Within vdW-DF3-opt1, tetragonal Ba₂Sr₂CuPdO₄Se₂ (I4̄m2) is found to have an average volume per atom of 19.2 A^3/atom.
orthorhombic YAuAgGa (Imm2) was studied in HISS, where its average volume per atom equals 19.6 A^3/atom.
monoclinic InAlGa₂Se₆ (Cm) was studied in r2SCAN meta-GGA, where its average volume per atom equals 23.8 A^3/atom.
Within DFT (PBEsol), tetragonal CdInGa₄ (I4̄m2) is found to have an average volume per atom of 20.4 A^3/atom.